Within r²SCAN, Ga$_{5}$AlSb$_{6}$ (space group Pmm2, no. 25) is found to have a lowest zone-centre optic mode frequency (negative when imaginary) of 44.63 1/cm.
Within PET-OMat-S (machine-learned potential), ScPt$_{5}$Al$_{2}$ (space group I4/mmm, no. 139) (using the YPt$_{5}$Al$_{2}$ cell parameters) is found to have a lowest zone-centre optic mode frequency (negative when imaginary) of 64.91 1/cm.